TaH2 (space group Fm-3m, No. 225); r2SCAN; nearest neighbours (Ta–H): 1.95 Å
Y4GaSb (space group C2/c, No. 15); r2SCAN; nearest neighbours (Y–Ga): 2.98 Å; nearest neighbours (Y–Sb): 3.12 Å